With r2SCAN + Boltzmann transport with a constant relaxation time, we obtain for AlZr$_2$ (No. 140) (r2SCAN-optimized geometry) (remark: this method missed its lab check on Hall coefficients for a constant mean free path) an ordinary weak-field Hall coefficient at 295 K (negative if electron-like) (field along a) of 1.13 ×10⁻¹⁰ m³/C, an ordinary weak-field Hall coefficient at 295 K (negative if electron-like) (field along c) of 3.52 ×10⁻¹⁰ m³/C and an ordinary weak-field Hall coefficient at 295 K (negative if electron-like) (averaged over directions) of 1.93 ×10⁻¹⁰ m³/C.

With RPBE + Boltzmann transport with electron-phonon scattering, we obtain for CsCl-type RuZr (remark: the same calculation in r2SCAN missed its lab check on Hall coefficients for a constant mean free path) an ordinary weak-field Hall coefficient at 295 K (negative if electron-like) of 10.6 ×10⁻¹⁰ m³/C and a phonon-limited Hall mobility at 295 K of 150 cm²/(V s).

Calculations on D022 HfAl$_3$ (No. 139) with r2SCAN + Boltzmann transport with electron-phonon scattering (remark: this method missed its lab check on Hall coefficients for a constant mean free path) yield an ordinary weak-field Hall coefficient at 295 K (negative if electron-like) (field along a) of 0.015 ×10⁻¹⁰ m³/C, an ordinary weak-field Hall coefficient at 295 K (negative if electron-like) (field along c) of 1.69 ×10⁻¹⁰ m³/C, an ordinary weak-field Hall coefficient at 295 K (negative if electron-like) (averaged over directions) of 0.572 ×10⁻¹⁰ m³/C and a phonon-limited Hall mobility at 295 K (from the means over directions) of 6.1 cm²/(V s).

Calculations on B20 BeAu (r2SCAN-optimized geometry) with PBEsol + Boltzmann transport with a constant mean free path (remark: the same calculation in r2SCAN missed its lab check; the mean Hall coefficient's sign depends on the scattering that is assumed) yield an ordinary weak-field Hall coefficient at 295 K (negative if electron-like) of 4.90 ×10⁻¹⁰ m³/C.

Calculations on Sn$_6$Ru$_4$Y (No. 121) (r2SCAN-optimized geometry) with HSE06 + Boltzmann transport with a constant relaxation time (remark: the same calculation in r2SCAN missed its lab check on Hall coefficients for a constant mean free path) yield an ordinary weak-field Hall coefficient at 295 K (negative if electron-like) (field along a) of 2.89 ×10⁻¹⁰ m³/C, an ordinary weak-field Hall coefficient at 295 K (negative if electron-like) (field along c) of 15.0 ×10⁻¹⁰ m³/C and an ordinary weak-field Hall coefficient at 295 K (negative if electron-like) (averaged over directions) of 6.92 ×10⁻¹⁰ m³/C.

With r2SCAN + Boltzmann transport with a constant mean free path, we obtain for OsTiGe (No. 46) (r2SCAN-relaxed structure, c < a < b) (remark: this method missed its lab check; the mean Hall coefficient's sign depends on the scattering that is assumed; the bands' parts of the mean Hall coefficient nearly cancel, so unequal scattering could change even its sign; so anisotropic that a polycrystal's value can lie far from the mean) an ordinary weak-field Hall coefficient at 295 K (negative if electron-like) (field along a) of -1.88 ×10⁻¹⁰ m³/C, an ordinary weak-field Hall coefficient at 295 K (negative if electron-like) (field along b) of 12.2 ×10⁻¹⁰ m³/C, an ordinary weak-field Hall coefficient at 295 K (negative if electron-like) (field along c) of -8.63 ×10⁻¹⁰ m³/C and an ordinary weak-field Hall coefficient at 295 K (negative if electron-like) (averaged over directions) of 0.572 ×10⁻¹⁰ m³/C.

Calculations on NbPtSi (Pnma) (r2SCAN structure, axes b < a < c) with PBEsol + Boltzmann transport with a constant relaxation time (remark: the same calculation in r2SCAN missed its lab check on Hall coefficients for a constant mean free path) yield an ordinary weak-field Hall coefficient at 295 K (negative if electron-like) (field along a) of -3.31 ×10⁻¹⁰ m³/C, an ordinary weak-field Hall coefficient at 295 K (negative if electron-like) (field along b) of -7.07 ×10⁻¹⁰ m³/C, an ordinary weak-field Hall coefficient at 295 K (negative if electron-like) (field along c) of 1.64 ×10⁻¹⁰ m³/C and an ordinary weak-field Hall coefficient at 295 K (negative if electron-like) (averaged over directions) of -2.91 ×10⁻¹⁰ m³/C.

With r2SCAN + SOC + Boltzmann transport with a constant relaxation time, we obtain for IrLuGe (No. 62) (r²SCAN geometry, b < a < c setting) (remark: the same calculation in r2SCAN missed its lab check on Hall coefficients for a constant mean free path; the mean Hall coefficient's sign depends on the scattering that is assumed) an ordinary weak-field Hall coefficient at 295 K (negative if electron-like) (field along a) of 11.9 ×10⁻¹⁰ m³/C, an ordinary weak-field Hall coefficient at 295 K (negative if electron-like) (field along b) of 5.01 ×10⁻¹⁰ m³/C, an ordinary weak-field Hall coefficient at 295 K (negative if electron-like) (field along c) of -4.20 ×10⁻¹⁰ m³/C and an ordinary weak-field Hall coefficient at 295 K (negative if electron-like) (averaged over directions) of 4.23 ×10⁻¹⁰ m³/C.

Calculations on SnAgY (No. 186) (r2SCAN-optimized geometry) with r2SCAN + Boltzmann transport with a constant mean free path (remark: this method missed its lab check; the mean Hall coefficient's sign depends on the scattering that is assumed; the bands' parts of the mean Hall coefficient nearly cancel, so unequal scattering could change even its sign; so anisotropic that a polycrystal's value can lie far from the mean) yield an ordinary weak-field Hall coefficient at 295 K (negative if electron-like) (field along a) of -35.2 ×10⁻¹⁰ m³/C, an ordinary weak-field Hall coefficient at 295 K (negative if electron-like) (field along c) of 8.49 ×10⁻¹⁰ m³/C and an ordinary weak-field Hall coefficient at 295 K (negative if electron-like) (averaged over directions) of -20.6 ×10⁻¹⁰ m³/C.

Calculations on Sn$_3$ZnZr$_5$ (No. 193) (r2SCAN-optimized geometry) with r2SCAN + Boltzmann transport with a constant relaxation time (remark: this method missed its lab check on Hall coefficients for a constant mean free path; so anisotropic that a polycrystal's value can lie far from the mean) yield an ordinary weak-field Hall coefficient at 295 K (negative if electron-like) (field along a) of -2.82 ×10⁻¹⁰ m³/C, an ordinary weak-field Hall coefficient at 295 K (negative if electron-like) (field along c) of 11.3 ×10⁻¹⁰ m³/C and an ordinary weak-field Hall coefficient at 295 K (negative if electron-like) (averaged over directions) of 1.90 ×10⁻¹⁰ m³/C.

With RPBE + Boltzmann transport with electron-phonon scattering, we obtain for body-centered cubic Li (remark: the same calculation in r2SCAN missed its lab check on Hall coefficients for a constant mean free path) an ordinary weak-field Hall coefficient at 295 K (negative if electron-like) of -1.41 ×10⁻¹⁰ m³/C and a phonon-limited Hall mobility at 295 K of 14 cm²/(V s).

Calculations on rock-salt ScS (No. 225) (r2SCAN-optimized geometry) with HSE06 + Boltzmann transport with a constant relaxation time (remark: the same calculation in r2SCAN missed its lab check on Hall coefficients for a constant mean free path) yield an ordinary weak-field Hall coefficient at 295 K (negative if electron-like) of -1.78 ×10⁻¹⁰ m³/C.

Calculations on NiTaB (No. 63) (r2SCAN-relaxed structure, c < a < b) with r2SCAN + SOC + Boltzmann transport with a constant mean free path (remark: the same calculation in r2SCAN missed its lab check; a component's sign depends on the scattering that is assumed; so anisotropic that a polycrystal's value can lie far from the mean) yield an ordinary weak-field Hall coefficient at 295 K (negative if electron-like) (field along a) of 2.34 ×10⁻¹⁰ m³/C, an ordinary weak-field Hall coefficient at 295 K (negative if electron-like) (field along b) of 4.05 ×10⁻¹⁰ m³/C, an ordinary weak-field Hall coefficient at 295 K (negative if electron-like) (field along c) of -1.10 ×10⁻¹⁰ m³/C and an ordinary weak-field Hall coefficient at 295 K (negative if electron-like) (averaged over directions) of 1.76 ×10⁻¹⁰ m³/C.

Calculations on Ga$_2$Ni$_3$Y (No. 191) (r2SCAN-optimized geometry) with LAK + Boltzmann transport with a constant mean free path (remark: the same calculation in r2SCAN missed its lab check; the mean Hall coefficient's sign depends on the scattering that is assumed; so anisotropic that a polycrystal's value can lie far from the mean) yield an ordinary weak-field Hall coefficient at 295 K (negative if electron-like) (field along a) of -2.50 ×10⁻¹⁰ m³/C, an ordinary weak-field Hall coefficient at 295 K (negative if electron-like) (field along c) of -6.05 ×10⁻¹⁰ m³/C and an ordinary weak-field Hall coefficient at 295 K (negative if electron-like) (averaged over directions) of -3.68 ×10⁻¹⁰ m³/C.

With r2SCAN + SOC + Boltzmann transport with a constant mean free path, we obtain for Lu3Pt4 (R-3) (r2SCAN structure) (remark: the same calculation in r2SCAN missed its lab check; the mean Hall coefficient's sign depends on the scattering that is assumed) an ordinary weak-field Hall coefficient at 295 K (negative if electron-like) (field along a) of 2.26 ×10⁻¹⁰ m³/C, an ordinary weak-field Hall coefficient at 295 K (negative if electron-like) (field along c) of -2.40 ×10⁻¹⁰ m³/C and an ordinary weak-field Hall coefficient at 295 K (negative if electron-like) (averaged over directions) of 0.704 ×10⁻¹⁰ m³/C.

Calculations on Hg$_2$Sr (No. 191) (r2SCAN-optimized geometry) with r2SCAN + Boltzmann transport with a constant relaxation time (remark: this method missed its lab check on Hall coefficients for a constant mean free path; the lattice has imaginary phonons at 295 K in one or more functionals; a component's sign depends on the scattering that is assumed) yield an ordinary weak-field Hall coefficient at 295 K (negative if electron-like) (field along a) of 1.43 ×10⁻¹⁰ m³/C, an ordinary weak-field Hall coefficient at 295 K (negative if electron-like) (field along c) of 16.0 ×10⁻¹⁰ m³/C and an ordinary weak-field Hall coefficient at 295 K (negative if electron-like) (averaged over directions) of 6.28 ×10⁻¹⁰ m³/C.